Ba2AuN (space group R3m, rhombohedral) by SevenNet-l3i5 (machine-learned potential) → elastic constant C44 18.05 GPa, Poisson's ratio (Hill average) 0.320, longitudinal speed of sound in a polycrystal 2.898 km/s, transverse speed of sound in a polycrystal 1.490 km/s, elastic Debye temperature 160.8 K
VCoGe (100) (space group Pnma, orthorhombic), film thickness 14.9 Å by HSE06 → density of states within about 0.2 eV of the Fermi level 0.316 states/eV per atom
HfGaAl (100) (space group P4/nmm, tetragonal), film thickness 9.6 Å by PET-MAD-S 1.6 (machine-learned potential) → surface energy 1.8 J/m2
Ca4S3OCl4 (space group C2) by rev-vdW-DF2 → energy of formation -2.1 eV/atom
Zr2TiGa2 (100) (space group P4/mbm, tetragonal), film thickness 3.5 Å by HSE06 → net moment 0.7 μB/atom
AgMnO2 (space group C2/m, monoclinic) by PBEsol (remark: not the ground state) → density of states within about 0.2 eV of the Fermi level 0.185 states/eV per atom, mean Fermi velocity 2.181 10⁵ m/s, spin polarisation near the Fermi level 18.95 %, largest spin moment on one atom 3.309 μB
La2PtAl (space group R3m, rhombohedral) by PBEsol → elastic constant C13 32.43 GPa, elastic constant C33 43.98 GPa, elastic constant C44 40.27 GPa, Poisson's ratio (Hill average) 0.220, longitudinal speed of sound in a polycrystal 3.279 km/s, transverse speed of sound in a polycrystal 1.965 km/s
Ni6SiS2 (space group I4mm, tetragonal), neutral B interstitial, 36-atom supercell, referenced to the pure elements by r2SCAN → defect formation energy 0.5 eV
KNaPdS2 (space group Cmc21, orthorhombic) by PET-OMat-S (machine-learned potential) → volume 23 Å³/atom
ScHfCuGa (110) (space group F-43m, cubic), film thickness 6.9 Å by vdW-DF (remark: doubtful: it includes the strain energy of another functional's geometry) → surface energy 1.4 J/m2
Cd4FeOTe3Se (space group P1) by SCAN+rVV10 (remark: doubtful: the run may have ended in a false, metastable or unconverged electronic or spin state) → density of states within about 0.4 eV of the Fermi level 0.278 states/eV per atom, spin polarisation near the Fermi level -95.55 %
CrB-type ScSi by PBEsol → density of states within about 0.4 eV of the Fermi level 0.527 states/eV per atom